Calculated properties

| compound | case | functional | remark | log10 of k in 1/s for the activated step at a temperature of 400 °C | log10 of k in 1/s for the activated step at a temperature of 600 °C | log10 of k in 1/s for the activated step at a temperature of 800 °C | log10 of k in 1/s for the activated step at a temperature of 1000 °C |
|---|---|---|---|---|---|---|---|
| otherwise H-passivated Si(001)-2×1 surface | reaction Si2H5* → SiH* + SiH4(g) (elimination from an adsorbed fragment; the group's SiH3 leaves with one of its own H atoms) at the two atoms of one dimer (Si-Si2H5 and Si-H), 2.36 nm² cell | transition-state theory on RPBE//r²SCAN+rVV10 | not checked against measurements; the products lie above the transition state | -1.0 | 2.3 | 4.4 | 5.8 |